DFT results

Within harmonic transition-state theory on optB88-vdW//rev-vdW-DF2, SiH<sub>3</sub>Cl* → SiH<sub>3</sub>* + Cl* on Br-precovered, Si-terminated Mo<sub>3</sub>Si(110) (7.4 Br/nm²) (1.35 nm² cell) (remark: the same calculation in rev-vdW-DF2 missed its lab check on clean surfaces' barriers; the layer rearranges into a higher form than its reference, and a lower one may exist) is found to have a log10 of the forward rate constant in s⁻¹ (200 °C) of -4.8, a log10 of the forward rate constant in s⁻¹ (300 °C) of -2.2, a log10 of the forward rate constant in s⁻¹ (400 °C) of -0.4 and a log10 of the reaction probability per collision from the gas (300 °C, if the layer doesn't block it) of -14.4.